Computed values

compound & space group & case & method & remark & result \\
\hline
HfV$_3$Pt$_4$ & I4mm, no. 107 & - & r²SCAN & - & formation enthalpy -0.54 eV atom⁻¹ \\
Al$_3$BN$_2$As$_2$ & P3m1, no. 156 & in the unit cell of Al$_3$BN$_2$P$_2$ & GGA-PBEsol & without LO-TO splitting & top zone-centre optical mode 910 cm⁻¹ \\
GaAl2BSb4 & R3m & - & PET-OMat-S (machine-learned potential) & - & elastic tensor component C$_{44}$ 27.51 GPa; ν$_H$ 0.263; theoretical Vickers hardness (H$_v$, empirical model) 4.546 GPa; polycrystalline longitudinal elastic wave velocity v$_l$ 4.444 km s⁻¹; transverse wave speed c$_T$ in a polycrystalline solid 2.519 km s⁻¹; elastic Debye temperature θ$_D$ 277.3 K \\
InAl$_2$NP$_2$ & I$\bar{4}$m2, no. 119 & +1.5% [100]/[001] shear strain & GGA-PBEsol & without LO-TO splitting & top zone-centre optical mode 484 cm⁻¹ \\
barium indate (Ba$_2$In$_2$O$_5$) & P2$_1$/c, no. 14 & in the unit cell of Ba$_2$Bi$_2$O$_5$ & GGA-PBEsol & - & lowest optical-branch frequency at the BZ center (negative for an imaginary mode) -73.77 cm⁻¹ \\
GaBNP & Pmc2$_1$, no. 26 & ε_[100] = -1.2%, uniaxial & r²SCAN & - & volume per atom 11.7 Å3/atom \\
ZnHgIn$_2$F$_{10}$ & P$\bar{1}$, no. 2 & - & PET-MAD-S 1.6 (machine-learned potential) & - & isotropic shear modulus μ (Hill approximation) 17.98 GPa; aggregate Young's modulus Y (VRH) 45.84 GPa; Γ-point frequency of the computational cell's topmost phonon branch 575.4 cm⁻¹; ν$_H$ 0.275; polycrystalline longitudinal elastic wave velocity v$_l$ 3.182 km s⁻¹; transverse wave speed c$_T$ in a polycrystalline solid 1.773 km s⁻¹ \\
PdIr2Si2 & P-3m1 & - & PET-MAD-S 1.6 (machine-learned potential) & - & volume per atom 14.4 Å3/atom \\
TiTa2Nb3 & P4/mmm & +1.5% uniaxial strain along [110] & OFR2 & - & electronic density of states near the Fermi level (within about 0.2 eV) 1.656 states/eV per atom; strain energy 1.236 meV per atom; uniaxial stress (tension positive) 1.435 GPa \\
FeCoNi2 & P4/mmm & +1% biaxial strain in the (001) plane & GGA-PBEsol & - & volume per atom 10.7 Å3/atom \\
Sc4Zn3CdSn4 & Imm2 & - & DFT-LDA & doubtful: it includes the strain energy of another functional's geometry & formation enthalpy -0.45 eV atom⁻¹ \\
LaLiO2 & P63/mmc & - & r²SCAN & - & theoretical density 4.132 g/cc; average nearest-neighbor distance 1.947 Å; cell length a 3.767 Å; cell length c 11.63 Å; avg. NN distance at the Li site (2 neighbors) 1.779 Å \\
Sr4Mn4Sn3Ge & I4mm & - & HSE & not the ground state & electronic density of states near the Fermi level (within about 0.4 eV) 0.266 states/eV per atom; spin polarization around the Fermi energy -33.46 %; highest spin moment of any atom 4.580 μB \\
LuIn$_3$O$_4$F$_4$ & P1, no. 1 & - & GGA-PBEsol & doubtful & harmonic mean of the directional hole effective masses 1.643 m₀ \\
WPtCu & P4/nmm, no. 129 & - & SCAN+rVV10 & - & electronic density of states near the Fermi level (within about 0.2 eV) 0.434 states/eV per atom \\
ScAu2Sb & I4/mmm & - & r²SCAN & - & e-ph resistivity at 300 K (I ∥ ab) 36.53 μΩ·cm; phonon contribution to the c-axis resistivity at 300 K 20.77 μΩ·cm; λ$_e$-ph 0.803; electron mean free path at 300 K 4.681 nm \\